1. AuCs₃I₂ (space group P3̄m1, No. 164): hybrid DFT (HSE06) calculated minimum direct band gap 3.83 eV
2. Hg₂Mn₄Sr₃P₆ (space group C2/m, No. 12): r2SCAN+rVV10 site magnetic moment (max.) 3.94 μ_B, saturation magnetisation μ_0M_s 0.00 T, energy by which FM order is favored over the best competing order -330 meV per magnetic atom
3. SmTlSe₂ (space group R3̄m, No. 166): r2SCAN+rVV10 D_calc 7.16 g cm⁻³, signed distance to the hull of all other phases (positive above) -49 meV atom⁻¹ [measured: SmTlSe2 (monoclinic): density 6.94 g/cm³ (X-ray)]
4. HfSeIBr (space group Pnma, No. 62): hybrid DFT (HSE06) calculated minimum direct band gap 2.24 eV
5. NiTaTe₅ (space group Cmcm, No. 63): r2SCAN+rVV10 volume 26.7 Å3/atom
6. ordered InGa₀.₅Al₀.₅O₃ (space group P6̄m2, No. 187): DFT (r2SCAN) net spin moment 0.00 μB/atom
7. P₄O₇S (space group P2₁/m, No. 11): r2SCAN+rVV10 D_calc 2.72 g cm⁻³, energy of cohesion 4.83 eV atom⁻¹
8. Sb₅O₇I (space group P6̄2c, No. 190): r2SCAN+rVV10 D_calc 5.62 g cm⁻³, signed distance to the hull of all other phases (positive above) 11 meV atom⁻¹, energy of cohesion 4.06 eV atom⁻¹ [measured: Sb5O7I (phase not stated): density 5.55 g/cm³]
9. AlNiZr (space group P6̄2m, No. 189): DFT (r2SCAN) formation energy from the elements -0.68 eV atom⁻¹
10. Na₃PO₂S₂ (space group Fmm2, No. 42): r2SCAN+rVV10 net spin moment 0.00 μB/atom
11. VBiCa₂O₆ (space group Cmcm, No. 63): DFT (r2SCAN) formation energy from the elements -2.65 eV atom⁻¹
12. PbGeS₂ (space group P2₁/m, No. 11): rev-vdW-DF2 net spin moment 0.00 μB/atom